We ran r2SCAN on HSE06 geometries on Al on Si's site next to Al on Si's site in alpha-quartz SiO2 (P3221) (charge -1, spin 1/2, about C1 symmetry, nucleus: O with 1 Si at 1.58 Å and 1 Al at 1.71 Å, 2.67 Å from the atom with the most spin) and found that its electric quadrupole interaction constant eQV_zz/h of O-17 is -3.03 MHz and its ∫(ρ↑ − ρ↓) dV over the atom's Voronoi cell is 0.066 electrons.

When the La_{Hf}–Hᵢ pair in monoclinic HfO₂ (P2₁/c, monoclinic) (charge -1, spin 1/2, about C1 symmetry, nucleus: O with 4 Hf at 2.09 to 2.38 Å, 2.18 Å from the atom with the most spin) is calculated with r2SCAN on HSE06 geometries (remark: this charge is never the stable one), the electric quadrupole interaction constant eQV_zz/h of O-17 is 0.93 MHz and the ∫(ρ↑ − ρ↓) dV over the atom's Voronoi cell is 0.074 electrons.

When a vacancy of Al in theta-Al2O3 (C2/m) (charge +1, spin 1, on the Al site with 4 O at a mean 1.77 Å, about C1 symmetry, nucleus: O with 3 Al at 1.76 to 1.84 Å, 7.72 Å from the atom with the most spin) is calculated with r2SCAN on HSE06 geometries (remark: the state is in doubt), the electric quadrupole interaction constant eQV_zz/h of O-17 is 3.88 MHz and the ∫(ρ↑ − ρ↓) dV over the atom's Voronoi cell is 0.028 electrons.